Task: estimate the GFN1-xTB (tight binding) result for Al$_3$GaP$_4$ [Amm2].
Answer: mixing energy relative to AlP and GaP in the P42/mnm structure -32.31 meV per atom